Cr2UO6 (space group P-31m) was studied in r²SCAN+U, where its mass density equals 7.25 g/cm^3 and its formation energy ΔE<sub>cp</sub> relative to the most competing phases equals -21 meV per atom. In the lab, Cr2UO6 (phase not stated) shows a density of 7.31 g/cm³ (calculated from X-ray cell, powder X-ray diffraction).
Within HSEsol, K<sub>2</sub>PdBr<sub>2</sub>Cl<sub>4</sub> (space group I4/mmm) is found to have a heat of formation of -1.21 eV/atom.
Within GGA-PBE, FeO(OH) (space group Pna21) is found to have a mass density of 2.70 g/cm^3, a formation energy ΔE<sub>cp</sub> relative to the most competing phases of 71 meV per atom and an atomization energy per atom of 4.48 eV/atom. Experiment gives FeO(OH) (goethite, Pnma) a density of 4.26 g/cm³ (X-ray density).
LuFe<sub>4</sub>Hf<sub>3</sub>O<sub>12</sub> (space group P1) was studied in r²SCAN+U, where its cell volume per atom equals 11.8 Å³ per atom.
Within HSE, SrLa4ON4 (space group Immm) is found to have a calculated VBM–CBM gap of 1.55 eV.
Sr3CoPdO5 (space group C2221) was studied in r²SCAN+U, where its calculated direct band gap equals 1.31 eV.
Within GGA-PBE, CsSnCl<sub>3</sub> (space group P2<sub>1</sub>/c) is found to have a mass density of 3.07 g/cm^3, a formation energy ΔE<sub>cp</sub> relative to the most competing phases of -22 meV per atom and an atomization energy per atom of 3.13 eV/atom. In the lab, it shows a density of 3.45 g/cm³ (monoclinic, single crystal, directly measured density).
KPtTe<sub>2</sub> (space group C2/m) was studied in GGA-PBE, where its heat of formation equals -0.56 eV/atom.